HSE06 gives Rb2PbBr4 [C2/m] (remark: doubtful: it relaxed to a cell whose proportions differ from the given one's by over 8%) a theoretical smallest direct gap of 3.873 eV.